Simulation summary

r2SCAN+rVV10 run on InOCl(01-18) surface (space group R3m, rhombohedral) (remark: may be polar) finished: surface energy = 0.5 J/m2